Computed values

formula	method	remark	result
Fm-3m lead telluride (100) with a P4_2/nmc zirconia(001) overlayer	r²SCAN+rVV10	-	work of separation per unit area 0.39 J/m²; shortest interatomic distance across the interface 2.69 Å; interfacial dipole shift 0.33 eV
I-42d cadmium germanium arsenide (110)/I-42d magnesium germanium arsenide (110) junction	r²SCAN+rVV10 with dielectric-dependent hybrid r²SCAN band edges	not checked against measurements	VBO (CdGeAs2 − MgGeAs2) 0.41 eV; CBO (CdGeAs2 − MgGeAs2) -0.82 eV